We ran HSE06 on r2SCAN+rVV10 geometries on a monolayer of NbOBr2 isostructural with NbOI2 (polar mode amplitude set to zero at the polar-phase cell parameters, biaxial strain +1%) (remark: not checked against measurements) and found that its ΔE relative to the polar phase is 135.39 meV per 8-atom cell.
When NbOI2-type monolayer NbOI2 (at +2% strain along the metal-oxygen chain axis with the other axis held, in a form with no polar shift, on the polar form's lattice) is calculated with HSE06 on r2SCAN+rVV10 geometries (remark: not checked against measurements), the ΔE relative to the polar phase is 228.72 meV per 8-atom cell.
We ran DFT (LDA) on a monolayer of NbOCl2 isostructural with NbOI2 (in a form that is antipolar, with alternate rows of cells reversed, on the polar form's lattice) (remark: not checked against measurements) and found that its ΔE relative to the polar phase is 0.4 meV per 8-atom cell.